DFT results

Zn5S4Se (space group I-4m2), +1.2% biaxial strain in the (001) plane; r2SCAN; lattice constant a: 3.897 Å; c-axis length: 26.79 Å; ρ: 4.361 g cm⁻³; average nearest-neighbor distance: 2.356 Å; d<sub>min</sub>(Se–first shell): 2.432 Å; longest Se–X distance (X = first-shell neighbor): 2.432 Å
cubic ZrBaO<sub>3</sub>, +1.2% uniaxial strain parallel to [111]; GLLB-SC; hole effective mass m<sub>h</sub>* harmonically averaged over directions: 1.494 m_0
tetragonal YNaAsBr (space group No. 123), (001) biaxial strain, ε = -3%; optB88-vdW; energy difference ΔE with respect to the unstrained lattice: 24.05 meV atom⁻¹; mean in-plane normal stress in the tension-positive convention: -5.473 GPa
MgCdSn2O6 (space group R3); PBE+D3(BJ); hole effective mass m<sub>h</sub>* harmonically averaged over directions: 2.227 m_0
orthorhombic Ti<sub>3</sub>SrBa<sub>2</sub>O<sub>9</sub> (space group No. 65), (001) biaxial strain, ε = +1%; r2SCAN; longest Ba–X distance (X = first-shell neighbor): 2.881 Å; lattice strain Δd/d<sub>0</sub> of the (001) planes: -0.667 %
tetragonal ordered Hf<sub>0.25</sub>Ti<sub>0.75</sub> (space group No. 123), +2.25% shear deformation between [110] and [001]; PET-OMAD-S (machine-learned potential) (remark: without LO-TO splitting); highest-frequency Γ mode without LO–TO splitting: 216 1/cm
orthorhombic Sb<sub>2</sub>SSeI<sub>2</sub> (space group No. 31); PBEsol+D3; CBM effective mass: 0.31 m_0
ilmenite-type ZnGeO3 (space group R-3); PBE; average volume per atom: 10 Å3/atom
trigonal Al<sub>3</sub>P<sub>2</sub>Sb (space group No. 156); PBEsol; calculated VBM–CBM gap: 0.1 eV
tetragonal Mo<sub>3</sub>Ta<sub>3</sub>N<sub>4</sub> (space group No. 99); PET-OMat-S (machine-learned potential); formation enthalpy: -0.8 eV per atom
trigonal Cu<sub>3</sub>Se<sub>2</sub>Te (space group No. 156), (0001) biaxial strain, ε = +2%; PBEsol; electronic density of states near the Fermi level (within about 0.4 eV): 0.351 states/eV per atom; energy difference ΔE with respect to the unstrained lattice: 5.499 meV atom⁻¹
rhombohedral SnPbSbCl (space group No. 160), (0001) biaxial strain, ε = +1%; r2SCAN; energy difference ΔE with respect to the unstrained lattice: 0.999 meV atom⁻¹; mean in-plane normal stress in the tension-positive convention: 0.517 GPa
YSc2In2N5 (space group Imm2), +2% biaxial strain in the (001) plane, other dimensions held; LDA; lowest optical phonon frequency at Γ (imaginary shown as negative): 87.66 1/cm
tetragonal Ba<sub>2</sub>SbTaO<sub>6</sub> (space group No. 123); PBE; average volume per atom: 15 Å3/atom
trigonal Sn<sub>3</sub>S<sub>4</sub>Se<sub>2</sub> (space group No. 164), ordered P-3m1 structure with 33% unlike-atom pairs; PBE0@PBE; calculated lowest direct bandgap: 2.564 eV
orthorhombic ordered Sn<sub>0.75</sub>Ge<sub>0.25</sub>O<sub>2</sub> (space group No. 47), (001) biaxial strain, ε = -0.5%; PBEsol; average volume per atom: 11 Å3/atom